First-principles data

According to AM05, AgRu (Cmmm) (under 6 GPa) has an electronic density of states near the Fermi level (within about 0.2 eV) of 1.413 states/eV per atom, an average Fermi velocity of 3.514 10⁵ m/s and a largest local magnetic moment (spin contribution) of 0.000 Bohr magnetons.
According to PBE, B2 VRu (Pm-3m) has an electronic density of states near the Fermi level (within about 0.2 eV) of 1.632 states/eV per atom and an average Fermi velocity of 2.982 10⁵ m/s.
At the LDA level, CdSiSeTe2 (R3m) (under biaxial strain of -3.6% in the (0001) plane, other dimensions fixed) (remark: doubtful: the k-mesh, or the interpolation on it, may be too coarse) shows an electronic density of states near the Fermi level (within about 0.2 eV) of 0.375 states/eV per atom.
According to LDA, CoSc6Te2 (P-62m) has an electronic density of states near the Fermi level (within about 0.2 eV) of 1.259 states/eV per atom.
At the LDA level, VSSe (P3m1) (in the SnSSe lattice) shows an electronic density of states near the Fermi level (within about 0.2 eV) of 1.197 states/eV per atom, a spin polarization near EF of 86.24 % and a largest local magnetic moment (spin contribution) of 1.481 Bohr magnetons.
According to SCAN, HfSi3C2Ge2 (P3m1) has an electronic density of states near the Fermi level (within about 0.2 eV) of 0.276 states/eV per atom.
According to PW91, delta-NbH2 has an electronic density of states near the Fermi level (within about 0.2 eV) of 0.339 states/eV per atom, an average Fermi velocity of 5.295 10⁵ m/s, a Voigt–Reuss–Hill shear modulus of 75.86 GPa, a Young's modulus (Voigt–Reuss–Hill average) of 199.1 GPa, an elastic stiffness c11 of 267.5 GPa and an elastic stiffness c12 of 131.1 GPa.
According to revPBE, Ti2Ni (Fm-3m) has an electronic density of states near the Fermi level (within about 0.2 eV) of 1.863 states/eV per atom.